DFT results

Compound  Symmetry  System  Theory  Volume [Å³ per atom]
InGa3Al2N6  Cm  +1.5% biaxial strain in the (001) plane  DFT (PBE)  12.3